Simulation summary

According to r2SCAN+rVV10, Cl1 F5 Li1 Sb1 (No. 1) has a magnetic moment of 0.00 μB per atom. At the DFT-PBE level, the potassium platinum germanide KPt2Ge2 (No. 139) shows a volumetric mass density of 8.20 g/cm3, a cohesive energy of the solid of 4.32 eV per atom and an electronic density of states at the Fermi level N(EF) of 0.57 per eV per atom.